Simulation summary

rhombohedral Cd5ZnS5Se (R3, rhombohedral), tellurium-on-sulfur substitution (site 3 of 3), sublattice concentration 1/10 | HSE06 (remark: doubtful: it includes the strain energy of another functional's geometry) | substitution energy: 0.69 eV
hexagonal YPtP (P-6m2, hexagonal), hafnium-on-yttrium substitution, sublattice concentration 1/12 | r2SCAN | substitution energy: 1.41 eV
monoclinic Rb2TaF2Br4 (C2/m, monoclinic), tellurium-on-bromine substitution (site 2 of 2), sublattice concentration 1/16 | HSE06 | substitution energy: 0.99 eV
monoclinic Ba2LaNbO6 (C2/m, monoclinic), antimony-on-niobium substitution, sublattice concentration 1/4 | HSE06 (remark: doubtful: it includes the strain energy of another functional's geometry) | substitution energy: 4.40 eV
tetragonal Ta3Mo5 (I4mm, tetragonal), titanium-on-tantalum substitution (next to 8 Mo and 6 Ta), sublattice concentration 1/12 | r²SCAN+SOC (remark: doubtful: it includes the strain energy of another functional's geometry) | substitution energy: 0.14 eV
tetragonal RbCuC2 (P42/mmc, tetragonal), strontium-on-rubidium substitution, sublattice concentration 1/8 | PBEsol | substitution energy: -0.68 eV
orthorhombic Au3Cu (Pmmn, orthorhombic), nickel-on-gold substitution (site 2 of 2), sublattice concentration 1/24 | r2SCAN | substitution energy: 0.36 eV
CuAu-ordered CuInS2, antimony-on-indium substitution, sublattice concentration 1/8 | LDA (remark: doubtful: it includes the strain energy of another functional's geometry) | substitution energy: 2.01 eV